We ran HSE06-D3(BJ)//r2SCAN+rVV10 on the reaction [C4H10O3P]* + Ru(chd)(CO)3 → [C4H10O3P]Ru(chd)(CO)2* + CO (Ru(chd)(CO)3 = tricarbonyl(1,3-cyclohexadiene)ruthenium) at a full inhibitor layer of butylphosphonic acid (bound by BuPO3H2 + OH* → PC4H10O3* + H2O; 0.7 per nm²) on methylated amorphous SiO2 (a model of SiOCH), with 2.8 Si-CH3 and 1.4 OH per nm² (1.45 nm² cell) (remark: not checked against measurements; an unconfirmed saddle; one patch of a glass that a learned potential made; the slab may have a lower form) and found that its saddle-point energy relative to the isolated reactants is 1.86 eV and its E_TS − E_IS, with the adsorbed state as initial state (IS) is 2.61 eV.